Calculated properties

| Formula | Functional | Result |
|---|---|---|
| R-3m Bi2Se3(0001) on P43212 Cu2S(102) | r2SCAN+rVV10 with HSE06 band edges | VBO (Bi2Se3 − Cu2S) -0.534 eV; CBO (Bi2Se3 − Cu2S) -1.63 eV |
| Pnma YScO3(001) on P-43m Cu3VSe4(110), fit 2 | r2SCAN+rVV10 with HSE06 band edges | VBO (YScO3 − Cu3VSe4) -1.81 eV; CBO (YScO3 − Cu3VSe4) 2.79 eV |
| cubic Pt(110)/rhombohedral Ag3AsS3(11-20) stack | r2SCAN+rVV10 | shortest distance across the interface 2.28 angstrom; potential step due to the interface dipole 0.221 eV |
| hexagonal Zr(10-10)/orthorhombic SrSn(010) stack | r2SCAN+rVV10 | W_sep 1.71 J/m2; shortest distance across the interface 3.01 angstrom; Φ(Zr) − Φ(SrSn) 1.72 eV |